Calculated properties

According to r2SCAN, tetragonal Y4P3S in I4/mmm, No. 139 has a product of resistivity and electron mean free path along the least favourable axis of 29.3 ×10⁻¹⁶ Ω m².

According to HSE06, tetragonal Ag2CuGaS4 in I-4, No. 82 has a calculated band gap of 0.00 eV.

According to HSE06, monoclinic SrYAgS3 in P21/m, No. 11 has a calculated lowest direct bandgap of 1.99 eV and a calculated E_g (with SOC) of 1.96 eV.

At the r2SCAN+rVV10 shifted to the HSE06 gap level, Ag2CdSiTe3Se in Cm shows a refractive index at 589 nm in a direction 5° from the a axis of 3.14, a refractive index n_b at 589 nm of 3.30 and a refractive index approximately perpendicular to (001) at a wavelength of 589 nm of 3.41.

At the r2SCAN level, monoclinic FeOSe in P21/c, No. 14 shows a magnetization M of 0.00 μB/atom.

According to r2SCAN, tetragonal CrCo2Pt9 in P4/mmm, No. 123 has an absolute local spin moment on Cr including SOC of 3.16 μB and an absolute local spin moment on Co including SOC of 2.30 μB.

At the r2SCAN level, tetragonal BaAuAl2Ge in I4mm, No. 107 shows a R at λ = 450 nm of 56 %, a R at λ = 550 nm of 54 %, a R at λ = 633 nm of 49 % and a R at λ = 650 nm of 47 %.

According to r2SCAN+U, tetragonal NaCeO2 in I41/amd, No. 141 has an average Na Bader charge of 0.86 e, an average Ce Bader charge of 2.03 e and an average O Bader charge of -1.45 e.